DFT results

ordered Ge1.5Si1.5C2 (C2)
functional: GFN1-xTB (tight binding)
D(E) averaged from about 0.4 eV below to about 0.4 eV above EF: 0.136 states/eV per atom

PdHf2 (Fd-3m), neutral missing hafnium atom (6-fold site), 24-atom cell
functional: r2SCAN+SOC
D(E) averaged from about 0.4 eV below to about 0.4 eV above EF: 1.009 states/eV per atom

InNi3 (P63/mmc), zirconium-for-indium substitution, 1 in 6
functional: HSE12
D(E) averaged from about 0.4 eV below to about 0.4 eV above EF: 0.266 states/eV per atom
spin polarization near EF: -21.12 %
maximum atom-resolved spin moment: 0.924 μB

Fr2HgF6 (Fm-3m), neutral F vacancy, 36-atom cell
functional: PBEsol
remark: doubtful: the average over energy may be far from the value at the Fermi level itself, and can even change the other way
D(E) averaged from about 0.4 eV below to about 0.4 eV above EF: 0.634 states/eV per atom

Ti5Te4 (I4/m)
functional: LDA
D(E) averaged from about 0.4 eV below to about 0.4 eV above EF: 0.933 states/eV per atom

Ga3V5 (Fmmm)
functional: r²SCAN
D(E) averaged from about 0.4 eV below to about 0.4 eV above EF: 0.609 states/eV per atom

BiCuAu5 (P4/mmm), zinc-for-copper substitution, 1 in 4
functional: HSE06
D(E) averaged from about 0.4 eV below to about 0.4 eV above EF: 0.300 states/eV per atom

TiTaAl4 (I-4m2), Cd substituting for Al (next to 8 Al and 4 Ti), 1 in 16
functional: MVS
D(E) averaged from about 0.4 eV below to about 0.4 eV above EF: 0.427 states/eV per atom

TaTe5 (Cmcm), neutral tantalum-on-tellurium antisite defect (2-fold site), 36-atom cell
functional: optB88-vdW
D(E) averaged from about 0.4 eV below to about 0.4 eV above EF: 0.448 states/eV per atom

TiMo3S7Te (P3m1)
functional: r2SCAN+rVV10
D(E) averaged from about 0.4 eV below to about 0.4 eV above EF: 0.183 states/eV per atom
spin polarization near EF: 34.45 %
maximum atom-resolved spin moment: 0.475 μB

Al8Mo3 (C2/m), gold-for-aluminum substitution (site 4 of 4), 1 in 24
functional: r2SCAN+SOC
D(E) averaged from about 0.4 eV below to about 0.4 eV above EF: 0.286 states/eV per atom

Ni12Pd2Ge7 (P-6), neutral missing palladium atom (site 1 of 2), 42-atom cell
functional: HSE06
D(E) averaged from about 0.4 eV below to about 0.4 eV above EF: 0.267 states/eV per atom